First-principles data

amorphous HfO2 with 6.7 OH per nm², carrying the product of Ru(tmm)(CO)3 → Ru(tmm)(CO)2* + CO, H2 adsorbed, supercell area 1.19 nm², p_gas = 10 Pa; transition-state theory on optB88-vdW//r²SCAN+rVV10 (remark: not checked against measurements; one patch of a glass that a learned potential made); lg θ_eq for molecular adsorption at 250 °C, with no reactions considered: -7.2